DFT results

PBEsol run on hexagonal La2O2S [P-3m1], As substituting for S, under +3% of biaxial strain in the (0001) plane, 16.7% As finished: unit cell dimension a = 4.141 angstrom, lattice parameter c = 6.763 angstrom, average distance from the dopant site to its 6 nearest neighbors = 3.105 angstrom, change in average atomic volume = 1.199 %